Computed values

According to r²SCAN with HSE06's shift, melt-quenched amorphous Al<sub>2</sub>O<sub>3</sub>/ZnO/In<sub>2</sub>O<sub>3</sub>-doped SnO<sub>2</sub> (5.5 mol% Al<sub>2</sub>O<sub>3</sub>, 5.5 mol% ZnO and 4.4 mol% In<sub>2</sub>O<sub>3</sub>) (remark: a learned potential made the glass) has a theoretical Tauc gap of 2.39 eV and a refractive index at 633 nm of 2.049.
According to r²SCAN with HSE06's shift, melt-quenched amorphous Al<sub>2</sub>O<sub>3</sub>-doped La<sub>2</sub>O<sub>3</sub> (10 mol% Al<sub>2</sub>O<sub>3</sub>) (remark: a learned potential made the glass) has a theoretical Tauc gap of 5.02 eV and a refractive index at 633 nm of 2.049.